First-principles data

Q: What does RPBE on rescaled r²SCAN geometries give for an isolated [0001] nanowire with a diameter of 0.61 nm, made of VSi2 (P6222) (15 atoms per unit cell, composition V5Si10, T = 300 K, transport along the wire axis) (remark: not checked against measurements; partly reconstructed from the ideal cut; functionals differ widely on its moments; its moments gain little, and may vanish with more k-points)?
A: The ballistic conductance is 2.21 G₀, the ballistic electrical conductance divided by cross-section area is 0.564 ×10¹⁵ S/m², the Sharvin conductance per unit area relative to the bulk value is 1.36, the conductivity ratio σ/σ_bulk assuming equal, constant relaxation times is 0.977 and the G↑/(G↑ + G↓) in the ballistic limit (↑ = majority spin) is 42 %.

Q: What does transition-state theory on ωB97M-V//r²SCAN+rVV10 give for the reaction O-H* + InMe2Cl → O-InMeCl* + CH4 (first ligand exchange) on hydroxylated bixbyite In2O3(111), with 3.4 bridging OH per nm² (1.78 nm² cell) (remark: r2SCAN+rVV10 missed its lab check on barriers; a higher saddle may lie on the way)?
A: The log₁₀ of the first-order rate constant for reaction from the adsorbed state, in s⁻¹, at 100 °C is -7.1, the log₁₀ of the first-order rate constant for reaction from the adsorbed state, in s⁻¹, at 200 °C is -2.5, the log₁₀ of the first-order rate constant for reaction from the adsorbed state, in s⁻¹, at 300 °C is 0.4 and the log₁₀ of the first-order rate constant for reaction from the adsorbed state, in s⁻¹, at 400 °C is 2.5.

Q: What does PBEsol (partly with r²SCAN force constants) + T-matrix and Boltzmann transport give for As on Te's site in ZnTe (F-43m) (charge -1, no free-carrier scattering, 1e20 defects/cm³, 300 K, relaxation-time approximation) (remark: the same calculation in r2SCAN missed its lab check on dopants that give free carriers; the defect's scattering is probably a little low)?
A: The vibrational frequency below which modes carry 50% of the phonon heat flux is 0.90 THz and the phonon mean free path (MFP) at which cumulative κ reaches 50% of the total is 560 nm.

Task: estimate the ωB97X-D3(BJ) result for the gas-phase protonolysis TS for Si(OCH3)(OH)3 + H2O → Si(OH)4 + CH3OH (along the singlet reaction coordinate).
Answer: magnitude of the imaginary vibrational frequency 860 cm⁻¹ and Hirshfeld partial charge summed over the first reactant's atoms -0.02 e